Q: What does HSE06 give for a slab model of the (001) surface of LaPtGa$_2$ (with a thickness of about 9 Å, orientation given in the ordered crystal's own axes)?
A: The work function is 3.9 eV.

Q: What does HSE06 give for the (110) surface of Y2RuNi [Fm-3m] (9.5 Å film)?
A: The work function is 3.4 eV.

Q: What does HSE06 give for a slab model of the (100) surface of Sc$_4$FeCo$_3$ (slab thickness ca. 9 Å, Miller indices {110} in the underlying cubic lattice, Ni substitution at the outermost Co positions)?
A: The work function is 3.8 eV.

Q: What does r2SCAN give for the Ta$_4$CN (0 1 0) surface [C2/m, No. 12] (4.6 Å thick film)?
A: The work function is 3.6 eV.

Q: What does MS-PBEl give for the Cd$_2$SSe (1 0 0) surface [Pmmn, No. 59] (9.7 Å thick film)?
A: The work function is 4.9 eV.

Q: What does HSE06 give for a slab model of the (11$\bar{2}$0) surface of Ag$_5$Al (film thickness ~9 Å, {110}-oriented with respect to the parent cubic axes)?
A: The work function is 4.2 eV.

Q: What does PBEsol give for the MgHfIr$_2$ (1 1 0) surface [P4/mmm, No. 123] (4.5 Å thick film) (remark: doubtful)?
A: The work function is 4.3 eV.

Q: What does PBEsol give for the TaNbSi (1 1 0) surface [Fmmm, No. 69] (8.8 Å thick film)?
A: The work function is 4.0 eV.

Q: What does WC give for the (010) surface of MgNi5 [Cmmm] (10.7 Å film)?
A: The work function is 4.5 eV.

Q: What does HSE06 give for a slab model of the (111) surface of CmPd$_3$ (thickness: approx. 7 Å) (remark: not the ground state)?
A: The work function is 3.9 eV.

Q: What does HSE06 give for the (100) surface of NbZnGa [P4/nmm] (5.5 Å film)?
A: The work function is 4.5 eV.

Q: What does r2SCAN+D3(BJ) give for the Ag$_7$Al$_3$ (1 1 0) surface [Pmm2, No. 25] (9.4 Å thick film)?
A: The work function is 4.5 eV.

Q: What does PBEsol give for the Zr$_3$SiN (1 0 0) surface [Cmcm, No. 63] (6.9 Å thick film)?
A: The work function is 3.2 eV.

Task: estimate the PBEsol result for a slab model of the (010) surface of Hf$_2$ZnSi (thickness: approx. 9 Å, indexing: ordered cell, substitution: Cd for outermost Zn).
Answer: work function 4.2 eV

Q: What does r2SCAN give for the BaSrCu$_2$Si$_2$ (11$\bar{2}$0) surface [P$\bar{3}$m1, No. 164] (6.1 Å thick film)?
A: The work function is 2.8 eV.

Task: estimate the HSE06 result for the Mg$_4$IrPdIn$_2$ (11$\bar{2}$0) surface [P$\bar{6}$m2, No. 187] (9.2 Å thick film).
Answer: work function 4.0 eV

Task: estimate the BEEF-vdW result for the Fe$_2$Ni$_7$ (0001) surface [P$\bar{3}$1m, No. 162] (12.0 Å thick film).
Answer: work function 5.1 eV

Task: estimate the PBEsol result for the (100) surface of Sc2CoAl4Ge2 [I4/mmm] (8.0 Å film).
Answer: work function 4.2 eV

Task: estimate the HISS result for the BaCuSi (0 0 1) surface [P2$_1$3, No. 198] (13.1 Å thick film).
Answer: work function 2.9 eV

Task: estimate the PBEsol result for the (101) surface of Hf5Te4 [I4/m] (10.5 Å film).
Answer: work function 3.7 eV

Q: What does r2SCAN give for a slab model of the (001) surface of MoNi$_2$ (thickness ≈ 11 Å, Pt substituted for the outermost Ni)?
A: The work function is 4.7 eV.

Q: What does TPSS give for the IrSbP (0 1 0) surface [P2$_1$/c, No. 14] (9.3 Å thick film)?
A: The work function is 4.8 eV.

Task: estimate the r2SCAN result for a slab model of the (001) surface of HfTaSi (with a thickness of about 7 Å, orientation given in the ordered crystal's own axes).
Answer: work function 3.2 eV

Q: What does r2SCAN+SOC give for the Ti$_4$MoC$_4$ (0 0 1) surface [I4/m, No. 87] (4.3 Å thick film)?
A: The work function is 3.8 eV.